DFT results

At the transition-state theory on r²SCAN+rVV10 level, the reaction HfCp(NMe2)3 → Hf(C5H5)(NMe2)2* + NMe2* (HfCp(NMe2)3 = (cyclopentadienyl)tris(dimethylamido)hafnium) at a full inhibitor layer of butylamine (bound by BuNH2 → C4H10N* + ½ H2; 6.1 per nm²), less one molecule per cell, on bare W(110) (1.48 nm² cell, gas at 10 Pa) (remark: not checked against measurements; from a constrained structure, not a true saddle; with estimated vibrations) shows a log10 of the prefactor of the reaction from the adsorbed state in s⁻¹ at 250 °C of 8.2 and a common logarithm of the forward reaction rate coefficient (per second, from the adsorbed state) at 250 °C of -64.1.

At the transition-state theory on r²SCAN+rVV10 level, the reaction MoO2Cl2 → MoO2Cl* + Cl* at a full inhibitor layer of ethanol (bound by EtOH → C2H5O* + ½ H2; 5.7 per nm²), less one molecule per cell, on clean Ru(0001) (supercell area 1.57 nm², p_gas = 10 Pa) (remark: not checked against measurements; from a constrained structure, not a true saddle; the adsorbed precursor is ionized, so this holds only at about one per cell; the inhibitors move aside, over an unknown barrier; the top may be a constrained point on the way into the layer; with estimated vibrations) shows a log10 of the prefactor of the reaction from the adsorbed state in s⁻¹ at 400 °C of 12.2 and a common logarithm of the forward reaction rate coefficient (per second, from the adsorbed state) at 400 °C of 10.2.

According to transition-state theory on r²SCAN+rVV10, the reaction BuCCH → C6H10* (in which its C bonds to the surface's N; BuCCH = 1-hexyne) on bare TiN(100) (1.16 nm² cell, gas at 10 Pa) (remark: this method missed its lab check on sticking probabilities; with estimated vibrations) has a log10 of the prefactor of the reaction from the adsorbed state in s⁻¹ at 250 °C of 13.2 and a common logarithm of the forward reaction rate coefficient (per second, from the adsorbed state) at 250 °C of 4.2.

According to transition-state theory on r²SCAN+rVV10, the reaction SiHCl3 → SiHCl2* + Cl* (opening one of the surface's Si-Si bonds) on Cl-passivated Si(100)-2×1 with each dimer atom bonded to one Cl (supercell area 1.18 nm², p_gas = 10 Pa) (remark: this method missed its lab check on sticking probabilities; a higher saddle may lie on the way; an unconfirmed saddle; with estimated vibrations) has a log10 of the prefactor of the reaction from the adsorbed state in s⁻¹ at 250 °C of 11.4 and a common logarithm of the forward reaction rate coefficient (per second, from the adsorbed state) at 250 °C of -20.6.

According to transition-state theory on r²SCAN+rVV10, the reaction [C4H10Si]H* + MoCl5 → [C4H10Si]MoCl4* + HCl at a full inhibitor layer of butylsilane (bound by SiH3(nBu) + H* → SiC4H11* + H2; 2.7 per nm²), less one molecule per cell, on amorphous Al₂O₃ with 7.2 OH/nm² (supercell area 1.11 nm², p_gas = 10 Pa) (remark: not checked against measurements; one patch of a glass that a learned potential made; the slab has a lower form; with estimated vibrations) has a log10 of the prefactor of the reaction from the adsorbed state in s⁻¹ at 400 °C of 13.9 and a common logarithm of the forward reaction rate coefficient (per second, from the adsorbed state) at 400 °C of 5.5.

According to transition-state theory on r²SCAN+rVV10, the reaction [C5H9O2]* + Ru(EtCp)2 → EtCp* + [C5H9O2]Ru(EtCp) (Ru(EtCp)2 = bis(ethylcyclopentadienyl)ruthenium) at a full inhibitor layer of pivalic acid (bound by tBuCOOH + OH* → C5H9O2* + H2O; 0.7 per nm²) on methylated amorphous SiO2 (a model of SiOCH), with 2.8 Si-CH3 and 1.4 OH per nm² (1.45 nm² cell, gas at 10 Pa) (remark: not checked against measurements; a higher saddle may lie on the way; from a constrained structure, not a true saddle; one patch of a glass that a learned potential made; the slab may have a lower form; with estimated vibrations) has a log10 of the prefactor of the reaction from the adsorbed state in s⁻¹ at 250 °C of 13.2 and a common logarithm of the forward reaction rate coefficient (per second, from the adsorbed state) at 250 °C of -27.5.

According to transition-state theory on r²SCAN+rVV10, the reaction HfCl4 → HfCl3* + Cl* at a full inhibitor layer of methanesulfonic acid (bound by MeSO3H + OH* → CH3SO3* + H2O; 4.2 per nm²), less one molecule per cell, on amorphous HfO₂ with 6.7 OH/nm² (supercell area 1.19 nm², p_gas = 10 Pa) (remark: not checked against measurements; one patch of a glass that a learned potential made; the reference layer relaxed to a lower form; with estimated vibrations) has a log10 of the prefactor of the reaction from the adsorbed state in s⁻¹ at 250 °C of 12.1 and a common logarithm of the forward reaction rate coefficient (per second, from the adsorbed state) at 250 °C of 3.0.

According to transition-state theory on r²SCAN+rVV10, the reaction N-H* + CoCp(CO)2 → N-Co(CO)2* + CpH (CoCp(CO)2 = dicarbonyl(cyclopentadienyl)cobalt) on amorphous Si3N4 with 4.3 NH2 and 4.3 NH per nm² (1.16 nm² cell, gas at 10 Pa) (remark: this method missed its lab check on sticking probabilities; its edge-sharing tetrahedra may be unusually reactive; one patch of a glass that a learned potential made; the slab has a lower form; with estimated vibrations) has a log10 of the prefactor of the reaction from the adsorbed state in s⁻¹ at 250 °C of 10.7 and a common logarithm of the forward reaction rate coefficient (per second, from the adsorbed state) at 250 °C of -5.8.

At the transition-state theory on r²SCAN+rVV10 level, the reaction BuNH2 → C4H10N* + H* (by N-H scission; BuNH2 = butylamine) on clean Mo(110) (supercell area 1.12 nm², p_gas = 10 Pa) (remark: this method missed its lab check on sticking probabilities; with estimated vibrations) shows a log10 of the prefactor of the reaction from the adsorbed state in s⁻¹ at 250 °C of 13.1 and a common logarithm of the forward reaction rate coefficient (per second, from the adsorbed state) at 250 °C of 7.2.

According to transition-state theory on r²SCAN+rVV10, the reaction O-H* + MoOF4 → O-MoF4(OH)* on amorphous Ta₂O₅ with 4.7 OH/nm² (supercell area 1.27 nm², p_gas = 10 Pa) (remark: this method missed its lab check on sticking probabilities; a lower path may exist; a proton moves first, over the path's highest saddle; includes a surface proton's move; one patch of a glass that a learned potential made; other bonds change too; the slab has a lower form) has a log10 of the prefactor of the reaction from the adsorbed state in s⁻¹ at 250 °C of 13.4 and a common logarithm of the forward reaction rate coefficient (per second, from the adsorbed state) at 250 °C of 10.3.

At the transition-state theory on r²SCAN+rVV10 level, the reaction HfCpCl3 → Hf(C5H5)Cl2* + Cl* (HfCpCl3 = trichloro(cyclopentadienyl)hafnium) on clean Pt(111) (supercell area 1.07 nm², p_gas = 10 Pa) (remark: this method missed its lab check on sticking probabilities; its electronic state is in doubt) shows a log10 of the prefactor of the reaction from the adsorbed state in s⁻¹ at 250 °C of 12.7 and a common logarithm of the forward reaction rate coefficient (per second, from the adsorbed state) at 250 °C of 10.6.

According to transition-state theory on r²SCAN+rVV10, the reaction [C5H7O2]* + Hf(NMe2)4 → NMe2* + [C5H7O2]Hf(NMe2)3* (Hf(NMe2)4 = tetrakis(dimethylamido)hafnium) at a full inhibitor layer of acetylacetone (enol) (bound by Hacac + OH* → C5H7O2* + H2O; 3.0 per nm²) on hydroxylated monoclinic ZrO2(-111), with 4.5 bridging OH per nm² (1.33 nm² cell, gas at 10 Pa) (remark: not checked against measurements; from a constrained structure, not a true saddle; with estimated vibrations) has a log10 of the prefactor of the reaction from the adsorbed state in s⁻¹ at 250 °C of 7.1 and a common logarithm of the forward reaction rate coefficient (per second, from the adsorbed state) at 250 °C of -30.1.